DFT results

Crystal  Symmetry  System  Functional  Remark  Result
Ta₂Re₄W  C2/m  -  r2SCAN meta-GGA  -  formation energy per atom -0.14 eV atom⁻¹
Ag₂InSe₂S  Cc  -  DFT (PBEsol)  -  density of states within about 0.4 eV of the Fermi energy 0.494 states/eV per atom
MoInO₄  P2₁/c  -  HSE06 hybrid DFT  -  maximum site-projected spin moment 0.896 Bohr magnetons
RhPd₁₂Ag₃  P4/mmm  -  TASK  doubtful: the run may have ended in a false, metastable or unconverged electronic or spin state  density of states within about 0.4 eV of the Fermi energy 1.180 states/eV per atom; spin polarization around the Fermi energy -1.12 %; maximum site-projected spin moment 0.042 Bohr magnetons
Fe₄Co₃  R-3m  (0001)-oriented surface, thickness t = 17.0 Å  DFT (PBEsol)  doubtful  density of states within about 0.2 eV of the Fermi energy 0.667 states/eV per atom; spin polarization around the Fermi energy -45.94 %
TiWN2  P3m1  neutral N vacancy (next to 4 Ti), 32-atom cell  HSE06 hybrid DFT  -  density of states within about 0.4 eV of the Fermi energy 0.422 states/eV per atom
LaPtAuSi₂  P4/nmm  (1 0 0)-oriented surface, thickness t = 10.8 Å  AM05  -  density of states within about 0.2 eV of the Fermi energy 0.499 states/eV per atom
Mg₂HgSe₃  Cc  (0 1 0)-oriented surface, thickness t = 12.7 Å  HSE06 hybrid DFT  -  ionization energy 6.59 eV
pilsenite (Bi₄Te₃)  -  (11-20)-oriented surface, thickness t = 6.7 Å  DFT-LDA  -  electron work function 4.63 eV
TiPdSi  Pnma  aluminum replacing silicon, substituted fraction x = 1/8  SevenNet-l3i5+D3(BJ) (machine-learned potential)  -  substitution energy 1.04 eV
Mg₂MnCl₆  C2/m  isolated sheet, 2-layer  rVV10  -  conduction band minimum below the vacuum level 4.66 eV
ZrNb2MoN4  P3m1  (11-20) surface, 4.5 Å film  HSE06 hybrid DFT  -  density of states within about 0.2 eV of the Fermi energy 0.364 states/eV per atom